Crystal  Space group  Case  Functional  Energy relative to the unstrained cell [meV/atom]  Shear stress [GPa]
In₂Ga₃AlSb₆  P3m1  +1.5% shear strain between [1-100] and [11-20]  PBE+D3(BJ)  0.458  0.358